Calculated properties

1. bilayer of GaSe-type In2SeTe (Te-In-In-Se from the bottom) on GaSe-type In2SeTe (Se-In-In-Te from the bottom) with its upper layer shifted 5/6 of the cell's long diagonal from AbbA AccA stacking, sites lettered from the bottom, anions in capitals, AbbA BaaB is at 1/3: r2SCAN+rVV10 (remark: not checked against measurements) energy relative to AbbA BaaB stacking 59.86 meV per unit cell, interlayer spacing between the facing atomic planes 3.883 Å
2. a bilayer of GaSe-type Ga2SSe (S-Ga-Ga-Se from the bottom) on GaSe-type Ga2SSe (Se-Ga-Ga-S from the bottom) in AbbA CbbC stacking, sites lettered from the bottom, anions in capitals: rev-vdW-DF2 (remark: not checked against measurements; sensitive to the choice of valence shells) energy relative to AbbA BaaB stacking -4.02 meV per unit cell, interlayer spacing between the facing atomic planes 3.046 Å